DFT results

In$_{2}$Al$_{6}$AsPSb$_{6}$ (Cm, monoclinic)
functional: DFT-PBEsol
V/N: 28.5 Å³ per atom

K$_{2}$PtI$_{2}$Br$_{2}$ (Cmmm, orthorhombic)
functional: DFT-PBEsol
VRH shear modulus G: 6.03 GPa
aggregate Young's modulus Y (VRH): 15.28 GPa
highest Gamma-point phonon wavenumber of the calculated cell: 232.4 cm-1
enthalpy of mixing ΔH$_{mix}$ from the P4/mmm end members K$_{2}$PtBr$_{4}$ and K$_{2}$PtI$_{4}$: 0.501 meV/atom
ν$_{H}$: 0.266
isotropic aggregate V$_{P}$: 2.048 km/s

FeIn$_{3}$ (P4$_{2}$/mnm, tetragonal)
functional: PBEsol+DMFT
max. long-lived d moment (PM state): 0.409 μB
maximum equal-time d-shell moment: 1.830 μB

Hg$_{2}$Zn$_{4}$STe$_{5}$ (Cm, monoclinic), neutral Zn-site vacancy (site 4 of 4), 36-atom cell
functional: DFT-r2SCAN
remark: doubtful: the result may have an error that comes from the set-up or the analysis
mean outward relaxation of the nearest neighbours around the defect: -0.061 Å

Ca2Mg3ZnIn (P-1)
functional: DFT-PBEsol
density of states N(E) averaged over approximately E$_{F}$ ± 0.4 eV: 0.538 states/eV per atom
enthalpy of mixing ΔH$_{mix}$ from the C2/m end members Ca$_{2}$Mg$_{3}$Zn$_{2}$ and Ca$_{2}$Mg$_{3}$In$_{2}$: 4.412 meV/atom

Ag$_{4}$AuSn (C2/m, monoclinic)
functional: mTASK
reflectance R at λ = 589 nm: 74.58 %
RI at 589 nm: 1.621
k (589 nm): 4.317
RI at 193 nm: 1.111
k (193 nm): 1.462

Zr$_{2}$WTi$_{2}$C$_{5}$ (R3m, rhombohedral), P substitutional on C (next to 3 Ti and 3 W), 1 in 20
functional: DFT-r2SCAN
unit cell dimension a: 3.208 Å
lattice parameter c: 39.05 Å
average distance from the impurity site to the 6 nearest atoms: 2.415 Å
change in average atomic volume: 2.699 %

In$_{3}$Al$_{4}$As$_{4}$Sb$_{3}$ (Cm, monoclinic)
functional: DFT-r2SCAN
unit cell dimension a: 7.429 Å
cell parameter along the b axis: 4.288 Å
lattice parameter c: 24.69 Å

CdI2-type VBr$_{2}$ (P$\bar{3}$m1, trigonal), two-dimensional (2D) nanosheet, 1 layer
functional: HSE06+D3
remark: not the ground state
mean distance to the closest neighbouring atom: 2.649 Å
thickness d from the bottommost to the topmost atom: 2.934 Å
unit cell dimension a: 3.820 Å

Ta$_{2}$Fe$_{3}$Sn (P6$_{3}$/mmc, hexagonal), neutral antisite Ta on the Sn sublattice, 36-atom cell, from the pure elements
functional: SevenNet-0 (machine-learned potential)
formation enthalpy: -0.30 eV

CoAuIn3 (P3m1), (11-20) surface, 4.5 Å film
functional: BEEF-vdW
density of states N(E) averaged over approximately E$_{F}$ ± 0.2 eV: 0.771 states/eV per atom

δ-Pd2Al3 (P-3m1)
functional: r²SCAN+SOC
density of states N(E) averaged over approximately E$_{F}$ ± 0.4 eV: 0.225 states/eV per atom